{"formula": "bare monoclinic HfO2(-111)", "case": "Si atom (in C3H9Si; bonded to 3 C, and to O of the surface) of reacted SiMe3F (split into C3H9Si (on O) and F (on Hf)), coverage 0.76 per nm²", "xc": "PBEsol ΔSCF on r²SCAN+rVV10 geometries", "remark": "its lab check passed, but had no case like this; other products may be lower", "E_B(Si 2p3/2) (adsorbate-free surface E_vac = 0, calibrated to one experimental line) [eV]": 106.04}
{"formula": "bare (10-10)-oriented β-Si3N4 surface", "case": "Si atom (in SiH3; bonded to 3 H, and to N of the surface) of reacted SiH4 (split into SiH3 (on N) and H (on Si)), coverage 0.76 per nm²", "xc": "PBEsol ΔSCF on r²SCAN+rVV10 geometries", "remark": "its lab check passed, but had no case like this; other products may be lower", "E_B(Si 2p3/2) (adsorbate-free surface E_vac = 0, calibrated to one experimental line) [eV]": 106.44, "Si 2p3/2 binding energy shift relative to the substrate peak [eV]": -0.83}
{"formula": "(2×1)-reconstructed Si(100) surface with each dimer atom capped by one Cl", "case": "surface Si atom (bonded to Cl and 2 Si, and to F of the adsorbate; 1.9 Å below the adsorbate-free surface's top heavy atom; one of 2 alike) beside reacted SF4 (split into F2S (with no bond to the surface) and 2 × F (on Si)), coverage 0.85 per nm²", "xc": "HSE06 ΔSCF on r²SCAN+rVV10 geometries", "remark": "its lab check passed, but had no case like this; other products may be lower", "E_B(Si 2p3/2) (adsorbate-free surface E_vac = 0, calibrated to one experimental line) [eV]": 107.09, "Si 2p3/2 binding energy shift relative to the substrate peak [eV]": 2.02}
{"formula": "Si0.5Ge0.5(100)-(2×1), with one Cl on each dimer atom", "case": "surface Si atom (bonded to Si and 2 Ge, and to O of the adsorbate; 4.6 Å below the adsorbate-free surface's top heavy atom) beside reacted O3 (split into 2 × O (on Si) and O (on Ge and Si)), coverage 0.82 per nm²", "xc": "HSE06 ΔSCF on r²SCAN+rVV10 geometries", "remark": "one random arrangement of the alloy; other products may be lower", "E_B(Si 2p3/2) (adsorbate-free surface E_vac = 0, calibrated to one experimental line) [eV]": 106.30, "Si 2p3/2 binding energy shift relative to the substrate peak [eV]": 0.87}
{"formula": "amorphous SiO2 with 4.1 OH per nm²", "case": "Si atom (in C2H8NSi; bonded to 2 H and N, and to O of the surface) of the adsorbed product of the step O-SiH2(NEt2)* → O-SiH2(NHEt)* + CH2=CH2 (earlier: SiH2(NEt2)2 binds at O-H and loses NEt2 as HNEt2), coverage 0.69 per nm²", "xc": "r²SCAN ΔSCF on r²SCAN+rVV10 geometries", "remark": "its lab check passed, but had no case like this; one small patch, and a learned potential made the glass; the surface is metastable, as it has a lower form; the product may have lower forms", "E_B(Si 2p3/2) (adsorbate-free surface E_vac = 0, calibrated to one experimental line) [eV]": 107.54, "Si 2p3/2 binding energy shift relative to the substrate peak [eV]": -1.32, "Si 2p3/2 core-level shift excluding final-state screening, relative to the same line of the substrate [eV]": -1.38, "final-state contribution to the Si 2p3/2 core-level shift relative to the substrate peak [eV]": 0.06}